Computed values

TASK predicts that Ti on Si's site with added H near the interface of HfO2/SiO2 on Si0.75Ge0.25(001) strained to Si (3.2 Å into the Si0.75Ge0.25 from interface 1, the upper (001) face of Si0.75Ge0.25 against SiO2) (remark: one site in one model; shallow levels aren't counted; the passivant doesn't stay bonded at the defect; includes a wider rearrangement of the stack) has a thermodynamically stable charge state for E_F at the Si0.75Ge0.25 valence band maximum of 1 e and a stable charge state at the CBM of Si0.75Ge0.25 of -1 e.